When the (100) facet of δ-TaNi3 (8.5 Å thick film) is calculated with PET-OMat-S (machine-learned potential), the γ_surf is 2.31 J/m².

We ran PBEsol+D3(BJ) on the (11-20) facet of Be1 S1 Se2 Zn2 [P3m1] (7.6 Å thick film) (remark: doubtful: it includes the strain energy of another functional's geometry) and found that its γ_surf is 0.58 J/m².

When the (001) facet of Te [Pm-3m] (12.8 Å thick film) is calculated with PET-OMAD-S (machine-learned potential), the γ_surf is 0.13 J/m².

When the (11-20) surface of MgZnO2 [P3m1] (9.8 Å film) is calculated with DFT (PBE) (remark: doubtful: it includes the strain energy of another functional's geometry), the γ_surf is 1.14 J/m².